DFT results

Task: estimate the r2SCAN+SOC result for SnSiGe2 (P-4m2, tetragonal) (remark: doubtful).
Answer: DOS within ~0.2 eV of EF 0.011 states/eV per atom

Task: estimate the PBEsol result for PtNi3 (Pm-3m) (on the lattice of MnNi3).
Answer: K0 347 GPa

Q: What does PBE give for ZnGa2Se2Te2 (C2)?
A: The theoretical bandgap is 0.89 eV.

Task: estimate the HSE06@PBE result for SnSiO4 (C2221, orthorhombic).
Answer: theoretical bandgap 4.76 eV